Compound; System; Theory; Remark; Energetically favoured charge state with E_F at the top of the GaN valence band [e]; Stable charge state for the Fermi level at the GaN conduction band minimum [e]
N on O's site near the interface of Al2O3 on GaN(0001); 2.7 Å into the amorphous Al2O3 from interface 1, the Ga face, (0001), of GaN against Al2O3, at a site bonded to 3 Al; HISS; "one site in one model; shallow levels aren't counted; includes a wider rearrangement of the stack"; 1; -1
Ca substituting for Ga near the Si3N4/GaN interfaces on both polar faces; d = 3.0 Å into GaN, interface 1: Ga-polar GaN(0001)/Si3N4; HISS; "one site in one model; shallow levels aren't counted"; 0.00; -1